Calculated properties

At the HISS level, the N$_{\mathrm{O}}$ defect in ordered Hf$_{0.5}$Zr$_{0.5}$O$_2$ in Pc (O site, 2 Hf + 2 Zr neighbours at a mean 2.19 Å, net moment 1 μB at charge +4 and 0 μB at charge +3) (remark: it has rearranged away from the named sites; one charge is never the lowest (negative U); such values missed their lab check) shows a classical (Franck-Condon) emission energy for radiative electron capture at charge +4 of 3.23 eV and an optical ionization energy (vertical) for electron detrapping from charge +3 of 6.37 eV.
At the TASK level, B on Si's site with added H near the interface of pseudomorphic Si0.75Ge0.25 on Si(001) (distance from interface 1 into the Si$_{0.75}$Ge$_{0.25}$: 7.6 Å) (remark: one site in one model; shallow levels aren't counted) shows an equilibrium defect charge state across the full band gap of Si$_{0.75}$Ge$_{0.25}$ of 0.00 e.
At the r²SCAN+rVV10 level, a single B atom adsorbed on Re(0001) shows a d$_{TS}$(ad–Re), shortest, lowest-barrier hop of 2.00 Å, a z$_{TS}$ − z$_{top}$(clean) for the lowest-barrier hop of 1.33 Å, a Bader partial charge at the lowest-barrier hop's transition state of -0.28 e and an unsigned Hirshfeld spin moment of the adatom in the transition state for the easiest hop of 0.00 μB.
According to r²SCAN, an H atom (of a hydroxyl; nearest O at 1.002 and 1.67 Å; its O has Zn at 2.09 Å (which has 5 O), In at 2.13 Å (5 O), In at 2.49 Å (5 O)) at interstitial H (charge -1; as a hydroxyl; nearest metals Zn at 2.3 Å, Zn at 2.4 Å, In at 2.5 Å, Zn at 2.7 Å and Ga at 2.8 Å) in a-In–Ga–Zn–O with cation ratio In:Ga:Zn = 5:1:3 (remark: such values missed their lab check, which had only other elements; a learned potential made the glass; the structure isn't a minimum in HSE06; it may ionize in a larger cell; metals trap two of the electrons, and in HSE06 such forms are almost never as stable as charge +1; includes a lasting rearrangement of the glass) has a ²H quadrupole coupling constant C_Q of 0.186 MHz and an electric field gradient asymmetry parameter of 0.10.
According to PBEsol ΔSCF on r²SCAN+rVV10 geometries, a C atom (in C4H15HfN2O3Si; bonded to 3 H and N; C-N 1.45 Å) of the adsorbed product of the step Hf-O-H* + SiH(NMe2)3 → Hf-O-SiH(NMe2)2* + HNMe2 (earlier: HfCl4 binds at O-H and loses Cl as HCl, then H2O replaces the grafted group's Cl with OH, releasing HCl (three times)) on hydroxylated α-cristobalite SiO$_2$(101) (single silanols, 4.9 OH/nm²) (0.61 nm⁻² coverage) (remark: not checked against measurements; the product may have lower forms) has a ΔBE(C 1s) vs. C bonded to 3 H and N in SiH(NMe2)3(g) of -0.18 eV.
According to r²SCAN on HSE06 geometries, a nearest-neighbor Zn$_{\mathrm{Ga}}$–Li$_{\mathrm{Ga}}$ pair in wurtzite GaN in P6$_3$mc (charge -1, spin 1, about Cs symmetry, nucleus: N with 3 Ga at 1.91 to 1.92 Å and 1 Zn at 2.03 Å, 5.32 Å from the atom with the most spin) has a ¹⁴N quadrupole coupling constant e²qQ/h of -0.33 MHz and a net spin within the atom's Voronoi cell of 0.095 electrons.
According to r²SCAN, the B$_{\mathrm{i}}$ defect in Ta in Im$\bar{3}$m (most stable position, B coordination: 6 Ta) has a nearest B–Ta separation of 2.10 Å and a distance from B to the nearest ideal Ta lattice site of 1.65 Å.
At the r²SCAN+rVV10 level, the ligand transfer F* + Hhfac → hfac* + HF, which hands hfac to the added Ga atom (originally bonded to 6 F) on GaF$_3$(01$\bar{1}$2) carrying one additional GaF$_3$ formula unit (2.01 nm² slab cell) (remark: this method missed its lab check on barriers; a bond has opened before the start, over an unknown barrier; a lower path may exist; a surface atom is also pulled from its site; the barrier may be largely the molecule's release from another site) shows an E$_a$ from the adsorbed state of 0.92 eV, a transition state energy with respect to the separated reactants of -0.27 eV and a transition-state energy relative to the adsorbed products of 0.60 eV.
According to HSE06 + one-dimensional multiphonon theory, the Al$_{\mathrm{Hf}}$ defect in polar orthorhombic HfO$_2$ in Pca2$_1$ (net spin moment: 2 μB for charge +1, 1 μB for charge 0) (remark: the same atoms are lower as another defect; such values missed their lab check badly, and real capture can be far faster) has a direct multiphonon hole capture cross-section at room temperature, charge state 0 of 1.3e-15 cm², a direct multiphonon hole capture cross-section at 150 K, charge state 0 of 5.6e-16 cm², a direct multiphonon hole capture cross-section at 450 K, charge state 0 of 2.2e-15 cm², a C$_p$ (300 K, direct multiphonon capture, defect charge q = 0 before capture) of 8.4e-09 cm³/s and an E$_a$ of the hole-capture cross-section σ$_p$(T) around 300 K (initial charge state q = 0) of 0.03 eV.
According to PBEsol ΔSCF on r²SCAN geometries, a nearest-neighbor H$_{\mathrm{i}}$–Sc$_{\mathrm{Mg}}$ pair in MgO in Fm$\bar{3}$m (charge 0, atom: Mg with 1 H at 1.82 Å and 6 O at 2.08 to 2.28 Å, 1.8 Å from the defect) (remark: such values missed their lab check, which had only other elements; the frozen core may make Mg's shifts 10 to 20% too large) has a Mg 2p core-level shift relative to the perfect crystal of 0.18 eV.
At the r²SCAN+rVV10 with HSE06 band edges level, Pt on Pb's site in galena (PbS) in Fm-3m (remark: a charge may not be stable; this method missed its lab check) shows a most positive stable charge state of 2 e.
At the GGA-PBEsol level, the band of the Al-O stretch of OH bonded to Al (mixed with the motion of the slab's own bonds; one mode per cell) at the reacting site after the step O-H* + Hf(NMe2)4 → O-Hf(NMe2)3* + HNMe2 on AlN(10$\bar{1}$0) with OH and H coadsorbed one per site on all first-layer Al and N atoms respectively (0.9 nm² per periodic cell) (remark: not checked against measurements; the product may have lower forms; rough, from few k-points) shows an integrated IR absorption intensity per cell, summed over both in-plane polarisations of 2.2 km/mol.
According to r²SCAN, Pb on Al's site in YAl3N4 in Cm (an ordered alloy, on the 2a site with 4 N neighbours at a mean 1.96 Å) has a d$_{NN}$(Pb–N) at q = +1 of 2.17 Å, an off-center displacement of Pb (charge state +1) of 0.06 Å, a d$_{NN}$(Pb–N) at q = -1 of 2.29 Å, an off-center displacement of Pb (charge state -1) of 0.09 Å, a d$_{NN}$(Pb–N) at q = -2 of 2.38 Å and an off-center displacement of Pb (charge state -2) of 0.31 Å.
At the HSE06 on r²SCAN geometries level, an O atom (of a hydroxyl; neighbours Ga at 1.91 Å (which has 4 O), In at 2.34 Å (6 O); H at 0.972 Å; 0.97 Å from the defect) at an O vacancy holding two H (charge +2; as one H on metal and a hydroxyl; the missing O was bonded to 2 In and 1 Ga; nearest metals In at 2.0 Å, In at 2.1 Å, Ga at 2.8 Å, Ga at 3.0 Å and Ga at 3.4 Å) in a-In–Ga–Zn–O with cation ratio In:Ga:Zn = 3:2:1 (remark: such values missed their lab check; a learned potential made the glass; the sign means little, as η is near 1) shows a nuclear quadrupole coupling constant C_Q of ¹⁷O of 5.88 MHz and an electric field gradient asymmetry parameter of 0.97.
At the r²SCAN level, V_O with 2 N substituting for 2 adjacent O, near the amorphous SiO$_2$/amorphous InGaZnO$_4$ interface (z = 0.7 Å into amorphous InGaZnO$_4$, with z = 0 at interface 2) (remark: one site in one model; one charge is only metastable; its depth differs with its charge; the same calculation in HSE06 missed its lab check) shows an E(+1/0) − E$_V$, with E$_V$ of amorphous InGaZnO$_4$ of 1.88 eV, an E(0/-1) − E$_V$, with E$_V$ of amorphous InGaZnO$_4$ of 2.84 eV, an E(0/-2) − E$_V$, with E$_V$ of amorphous InGaZnO$_4$ of 2.31 eV and an E(-1/-2) − E$_V$, with E$_V$ of amorphous InGaZnO$_4$ of 1.77 eV.
At the harmonic transition-state theory on RPBE//rev-vdW-DF2 level, the reaction Cu(P(CH3)3)(acac)* → Cu(acac)* + P(CH3)3* on Al/Cu-terminated η2-CuAl(001) (axes b < c < a) (acac: acetylacetonate) shows a lg(k$_{fwd}$/s⁻¹) at 200 °C of 3.6, a lg(k$_{fwd}$/s⁻¹) at 300 °C of 5.1, a lg(k$_{fwd}$/s⁻¹) at 400 °C of 6.2, a lg(k$_{rev}$/s⁻¹) at 300 °C, site-normalised, unit coverages of 5.2 and a log10 γ at 300 °C, γ = reaction probability per gas-surface collision of -2.3.
According to PBEsol ΔSCF on r²SCAN+rVV10 geometries, a surface Co atom (bonded to 9 Co, and to 2 C of the adsorbate; 0.2 Å above the adsorbate-free surface's top heavy atom; one of 2 alike) beside intact adsorbed RuCp2 on clean Co(0001) (1.19 nm⁻² coverage) (remark: its lab check passed, but had no case like this; partly dissociated, with a bond stretched by over 18%; at best metastable, as a reacted form is lower; about the mean of a spin-split line) has a ΔE$_B$(Co 2p3/2) relative to the substrate line of -0.15 eV.
According to G0W0@ωB97X-D3(BJ)//ωB97X-D3(BJ), gaseous SnCl(NMe2) (name: chloro(dimethylamido)tin) (remark: not checked against measurements) has an ionisation energy of occupied level 2, counted from the highest, degenerate levels grouped of 9.5 eV, an ionisation energy of occupied level 3, counted from the highest, degenerate levels grouped of 11.2 eV, an ionisation energy of occupied level 4, counted from the highest, degenerate levels grouped of 11.9 eV, an ionisation energy of occupied level 5, counted from the highest, degenerate levels grouped of 13.3 eV, an ionisation energy of occupied level 6, counted from the highest, degenerate levels grouped of 14.0 eV and an ionisation energy of occupied level 7, counted from the highest, degenerate levels grouped of 14.4 eV.
According to HSE06 on r²SCAN+rVV10 geometries, (Zn, Ti) co-doped layered hexagonal GaN with 16.7% Zn and 16.7% Ti on the cation sites, layers held flat (+2% biaxial strain relative to the wurtzite phase's (0001) plane, one Ga$_{32}$Zn$_8$Ti$_8$N$_{48}$ SQS cell) (remark: not checked against measurements) has a ΔE relative to the wurtzite film of 325.2 meV per formula unit.
At the r²SCAN+rVV10 level, the reaction Al-O + H2 → Al-H + H-O of one molecule with one Al-O bond in amorphous Al2SiO5 (at one 1.74 Å bond picked as typical, with the attacked Al bonded to 4 O, and the leaving O to 3 Al at angles of 100° and 129° to the bond, before the molecule comes) (remark: a learned potential made the glass) shows a Bader charge on the attacked Al atom of 2.49 e and a leaving O Bader charge of -1.66 e.
At the rev-vdW-DF2 level, IrF6 adsorbed on Al/Ir-terminated IrAl(110) precovered with 15.6 Ir per nm² (1.02 nm² cell) (remark: this method missed its lab check on clean surfaces; the surface itself rearranges; an adsorbed state may be short-lived; it may split as it lands) shows an adsorption energy penalty vs. the clean surface (positive = weaker binding) of 1.80 eV.
At the rev-vdW-DF2 level, an ordered monolayer of the thiol C12H26S (R-SH → RS* + H*, R = dodecyl, H* on a surface anion) on bare tetragonal SrTiO3(001), TiO2-ended (coverage 4.95 molecules nm⁻², 3 per surface cell) (remark: protons moved, so the layer isn't quite the equation's product) shows a total number of gauche linkages in the tails of 0 per cell, a number of adsorbate–surface bonds averaged over the molecules of 1 per molecule and a mean bond length between adsorbate S and surface Ti of 2.45 Å.
At the HISS level, an O vacancy with 2 N in place of 2 O beside it near the interface of monoclinic HfO2(001) on amorphous SiO2 (z = 0.7 Å into m-HfO$_2$, with z = 0 at interface 1) (remark: one site in one model; not checked against measurements) shows a passivation reaction energy (negative if exothermic) exchanging atoms with N2 molecules and O2 molecules (Fermi level at mid-gap of monoclinic HfO2) of 8.27 eV.
At the LAK on r²SCAN geometries level, an In atom (with a share of the trapped electrons; neighbours O at 2.11, 2.16, 2.19 and 2.44 Å; nearest metal Ga at 2.57 Å; 1.87 Å from the defect) at an O vacancy with one H 2.4 Å away (charge -1; as H on metal; the missing O was bonded to 1 In and 2 Ga; the metals nearest to the vacant site are Ga at 1.3 Å, In at 1.9 Å, Ga at 2.2 Å, Ga at 3.6 Å and In at 3.6 Å) in amorphous indium gallium oxide with an atomic In:Ga ratio of 1:1 (remark: such values missed their lab check, which had only other elements; a learned potential made the glass; metals trap two of the electrons, and in HSE06 such forms are almost never as stable as charge +1) shows a ¹¹⁵In quadrupolar coupling constant C_Q of -373 MHz and an electric field gradient asymmetry parameter of 0.69.
At the r²SCAN+rVV10 level, the etch step CF4(g) → CF3 (on 3 Mo) + F (on 1 Mo) (CF4 breaking its C-F bond) on clean β-Mo$_2$N(001) (1.44 nm² slab cell) (remark: not checked against measurements; its electronic state is in doubt; r2SCAN+rVV10's magnetism here may be an artefact; the surface is metastable, as it has a lower form) shows an E$_a$ from the adsorbed state of 0.99 eV, a transition state energy with respect to the separated reactants of 0.69 eV, a reverse activation barrier, E$_a$,rev of 3.39 eV and a maximum energy climb along the reaction path, from any state to a later one of 0.99 eV.
At the PBEsol on HSE06 geometries level, a nearest-neighbor H$_{\mathrm{i}}$–Mg$_{\mathrm{B}}$ pair in h-BN (at the measured lattice, charge -1, spin 1/2, about Cs symmetry, nucleus: B with 3 N at 1.48 to 1.51 Å, with the most spin) (remark: this charge is never the stable one) shows an isotropic ¹¹B hyperfine coupling constant of 63.0 MHz, an A$_{dip}$(¹¹B) (A∥ = A$_{iso}$ + 2A_dip) of 23.2 MHz, a boron-11 quadrupole coupling constant (QCC) of 0.99 MHz and a net spin within the atom's Voronoi cell of 0.359 electrons.
According to rev-vdW-DF2//r²SCAN+rVV10, the reaction SiH2Cl2 → SiH2Cl* + Cl* (dissociative adsorption) on bare anatase TiO2(101) (1.16 nm² cell) (remark: not checked against measurements) has a pre-reaction adsorption energy (negative = energetically favorable) of -0.63 eV and a ΔE from isolated reactants to the product in its lowest-energy configuration found of -1.30 eV.
At the r²SCAN level, a Zn atom (bonded to 4 O at 2.00 to 2.03 Å) in amorphous gallium zinc oxide with an atomic Ga:Zn ratio of 5:1 (defect-free, melt-quenched sample 8) (remark: such values missed their lab check; a learned potential made the glass) shows a QCC C_Q for Zn-67 of 22.6 MHz and an electric field gradient asymmetry parameter of 0.57.
At the PBEsol on HSE06 geometries level, a nearest-neighbor S$_{\mathrm{Si}}$–Bi$_{\mathrm{Si}}$ pair in diamond cubic Si in Fd$\bar{3}$m (charge 0, spin 1/2, about Cs symmetry, nucleus: Si with 1 S at 2.33 Å and 3 Si at 2.33 to 2.35 Å, with the most spin, mean of 2 alike) (remark: probably depends on the cell's size; the isotropic part lacks core polarization) shows a ²⁹Si isotropic hyperfine coupling constant of -17.7 MHz and a b(²⁹Si) (A∥ = a + 2b) of -8.28 MHz.
At the r²SCAN+rVV10 level, a single Pt adatom on Al(111) under 1.5% of biaxial compression shows a d$_{TS}$(ad–Al), shortest, lowest-barrier hop of 2.33 Å, a z$_{TS}$ − z$_{top}$(clean) for the lowest-barrier hop of 1.54 Å and an unsigned Hirshfeld spin moment of the adatom in the transition state for the easiest hop of 0.00 μB.
According to HSE, H interstitial near the Si(001) interface with Si$_2$N$_2$O (5.6 Å deep in the Si from interface 1, bonds to 2 Si at charge +1 vs. 1 Si at charge -1) (remark: one site in one model; this method missed its lab check) has a 29Si isotropic hyperfine interaction at the main spin-bearing atom, charge state 0 of -122.6 MHz.
At the r²SCAN level, a Si vacancy containing 4 H atoms close to the interface between Si$_4$O$_5$N$_2$ and the underlying Si(001) (located in Si, interface 1 at a distance of 1.0 Å) (remark: one site in one model; this method missed its lab check) shows a relaxed O-H bond length, charge 0 of 0.978 Å, a harmonic O-H stretching-mode wavenumber (q = 0) of 3408 cm^-1, an anharmonically corrected O-H stretching frequency, q = 0 of 3100 cm^-1, a harmonic O–D stretching frequency, charge state 0 of 2481 cm^-1 and an anharmonically corrected O-D stretch wavenumber for charge state 0 of 2319 cm^-1.